{"compound": "pyrite-type ruthenium dioxide", "system": "silver on the ruthenium site, 1 out of 8", "method": "DFT (r2SCAN)", "D(E) averaged from about 0.4 eV below to about 0.4 eV above EF [states/eV per atom]": 0.551}
{"compound": "cubic ScRhNi4", "space_group": "F-43m", "system": "neutral rhodium vacancy, 24-atom simulation cell", "method": "DFT (r2SCAN)", "D(E) averaged from about 0.4 eV below to about 0.4 eV above EF [states/eV per atom]": 1.093, "spin polarisation in the vicinity of the Fermi level [%]": -52.76, "net magnetic moment of the simulation cell (spin only) [μB]": 9.52, "largest atomic spin magnetic moment [μB]": 0.671}
{"compound": "tetragonal HfRh2Cu", "space_group": "P4/mmm", "system": "neutral hafnium antisite on the copper site, 32-atom simulation cell", "method": "DFT (PBEsol)", "D(E) averaged from about 0.4 eV below to about 0.4 eV above EF [states/eV per atom]": 0.504}
{"compound": "YRh5SnP2", "space_group": "P4/mmm", "method": "rMS-RPBEl", "D(E) averaged from about 0.4 eV below to about 0.4 eV above EF [states/eV per atom]": 0.371}
{"compound": "orthorhombic HfSc17Ge6N6", "space_group": "Amm2", "method": "hybrid DFT (HSE06)", "D(E) averaged from about 0.4 eV below to about 0.4 eV above EF [states/eV per atom]": 0.435}
{"compound": "monoclinic InB4P5", "space_group": "Cm", "system": "neutral phosphorus vacancy (next to 3 B), 30-atom simulation cell", "method": "SG4", "D(E) averaged from about 0.4 eV below to about 0.4 eV above EF [states/eV per atom]": 0.119}
{"compound": "monoclinic RuPtO4", "space_group": "P21/c", "system": "neutral oxygen vacancy (next to 2 Pt and 1 Ru), 24-atom simulation cell", "method": "DFT (r2SCAN)", "D(E) averaged from about 0.4 eV below to about 0.4 eV above EF [states/eV per atom]": 0.488}
{"compound": "Pd4Pt4Si3Ge", "space_group": "I4mm", "method": "hybrid DFT (HSE06)", "D(E) averaged from about 0.4 eV below to about 0.4 eV above EF [states/eV per atom]": 0.162, "formation energy referenced to the P4/nmm phases of PdPtGe and PdPtSi [meV atom⁻¹]": 2.538}